DFT results

## MgZnSnSiO₆ (R3, No. 146)
MS2 results
remark: doubtful: it includes the strain energy of another functional's geometry
energy of mixing from MgZnSn2O6 and MgZnSi2O6 in the R3 structure: 31.25 meV/atom